First-principles data

Q: What does r²SCAN+rVV10 give for benzaldehyde adsorbed on W(110), with half a layer of O in threefold hollows (2×1) (coverage 0.88 per nm², intact)?
A: The shortest C(adsorbate)-W(surface) bond length is 2.25 Å, the shortest O(adsorbate)-W(surface) bond length is 2.07 Å, the largest change in d(C–O) from the free to the adsorbed molecule is 0.232 Å, the largest change in d(C–H) from the free to the adsorbed molecule is -0.017 Å and the largest adsorption-induced change in C-C bond length is 0.014 Å.